Simulation summary

crystal	space group	functional	remark	net spin moment [Bohr magnetons per atom]
orthorhombic BaRh4P4	Cmmm, #65	r2SCAN meta-GGA	-	0.00
rhombohedral NaBi(BO3)2	R-3, #148	r2SCAN meta-GGA	-	0.00
tetragonal TiVIn2	P4/mmm, #123	r2SCAN meta-GGA	-	0.00
monoclinic Co(IO3)2 (cobalt iodate)	P21, #4	r2SCAN meta-GGA	-	0.33
orthorhombic TlNO2 (thallium(I) nitrite)	Cmc21, #36	DFT (PBEsol)	-	0.00
ScTaBe2B2	P-6m2	r2SCAN meta-GGA	-	0.00
hexagonal SrRh3Pb2	P6mm, #183	r2SCAN meta-GGA	-	0.00
hexagonal Li2Se (dilithium selenide)	P63mc, #186	r²SCAN+D4	-	0.00
tetragonal Mg2FeRh5B2	P4/mbm, #127	r2SCAN meta-GGA	the magnetic order is undecided	0.00
monoclinic CaLu2Te4	P2/c, #13	r²SCAN+rVV10	-	0.00
trigonal SnH4 (tin tetrahydride)	P-3m1, #164	rev-vdW-DF2	-	0.00
orthorhombic CrPdP	Pnma, #62	DFT (PBE)	-	1.00
CoZn6P4	P-43m	r2SCAN meta-GGA	-	0.00
rhombohedral CdRe3N6	R3, #146	DFT (PBE)	-	0.00
hexagonal Na2Se (disodium selenide)	P-62m, #189	r2SCAN meta-GGA	-	0.00
rhombohedral BeSiF6	R-3, #148	r²SCAN0	-	0.00
rhombohedral Na2UTiO6	R-3, #148	r2SCAN meta-GGA	-	0.00
rhombohedral Ca6WMoO12	R-3, #148	r2SCAN meta-GGA	-	0.00
monoclinic Sr2Bi3F13	Cm, #8	DFT (PBE)	-	0.00
monoclinic BaMo(PO4)2	C2/m, #12	r²SCAN+U	-	0.00
tetragonal Na2Zn	I4/mmm, #139	r2SCAN meta-GGA	-	0.00
hexagonal SrAl2O4 (strontium monoaluminate)	P6322, #182	DFT (PBE)	-	0.00
triclinic PbC4F2	P-1, #2	r²SCAN+rVV10	-	0.00
MgHgO2	R-3m	r2SCAN meta-GGA	-	0.00
tetragonal K2MoO4 (potassium molybdate(VI))	I-42d, #122	r2SCAN meta-GGA	-	0.00
tetragonal CeLuIr4Si4	P4/mmm, #123	DFT (PBE)	-	0.00
Li2Mn3O6	C2/m	r2SCAN meta-GGA	-	0.00
orthorhombic TlVHBr2	Amm2, #38	r²SCAN+U+rVV10	-	0.00
PdGeF6	R-3	r²SCAN+rVV10	-	0.00
rhombohedral Rh3Te8	R-3, #148	DFT (PBE)	-	0.00
orthorhombic MnFeTe2	Pna21, #33	r²SCAN+rVV10	-	0.25
orthorhombic CsCuCrSe3	Cmcm, #63	DFT (PBE)	-	0.39